Simulation summary

Formula	Space group	Theory	Energy of formation [eV/atom]	lab value
alpha-Cs2CdI4	P21/m	r2SCAN+rVV10	-1.4	-
PtVO4	Cmmm	r2SCAN+U	-1.6	-
Y9HgTaWMo4O32	P2	DFT-PBEsol	-2.9	-
La2SnO5	Pnma	DFT (r2SCAN)	-3.0	-
BTa<sub>3</sub>	R-3c	DFT (r2SCAN)	-0.1	-
Ca<sub>2</sub>F<sub>2</sub>O<sub>2</sub>	C2/m	r2SCAN+rVV10	-3.3	-
ErHPo	P-6m2	DFT (r2SCAN)	-1.1	-
CsPrMgCd2S5	P3m1	DFT (r2SCAN)	-1.5	-
Cd<sub>2</sub>HgZr	P4/mmm	DFT (r2SCAN)	-0.2	-
As<sub>2</sub>S<sub>3</sub>	R3c	r2SCAN+rVV10	-0.1	As2S3 (amorphous): formation enthalpy = -66.9 kJ/mol (298.15 K)
AgAl<sub>2</sub>Ga	R-3m	r2SCAN+rVV10	0.0	-
MoO<sub>4</sub>Pd<sub>2</sub>	P2/c	DFT (r2SCAN)	-1.3	-